Computed values

| compound | space group | theory | heat of formation [eV atom⁻¹] |
|---|---|---|---|
| C18H30N4O8S2 | P-1 | r²SCAN+rVV10 | -0.36 |
| NiLaCa | Cmcm | r2SCAN meta-GGA | -0.17 |
| CeEuCu4Si4 | P4/mmm | r2SCAN meta-GGA | -0.55 |
| Ti3MgSe6 | P21/m | r²SCAN+rVV10 | -1.30 |
| K2Co(C2O4)2·6H2O | P21/c | r²SCAN+U+rVV10 | -1.30 |
| Mn2O4H | Pmc21 | r²SCAN+U | -1.75 |
| GaRhRuSc | F-43m | r2SCAN meta-GGA | -0.76 |
| V7P6O24 | P-1 | r²SCAN+U | -2.52 |
| AlZn3Y3 | C2/m | r2SCAN meta-GGA | -0.41 |
| Bi2Eu2KRb | P4mm | r²SCAN+rVV10 | -0.80 |
| Hf2Nb3Si4 | P21/c | r2SCAN meta-GGA | -0.86 |
| AlSbI6 | C2/m | r²SCAN+rVV10 | -0.55 |
| ScYCa2S4 | P2/m | r2SCAN meta-GGA | -2.29 |
| HfTaP3O12 | R3c | r2SCAN meta-GGA | -2.87 |
| chromium disulfide | R3m | r²SCAN+rVV10 | -0.71 |
| Ga7Mg12Ca2 | P-3 | r2SCAN meta-GGA | -0.23 |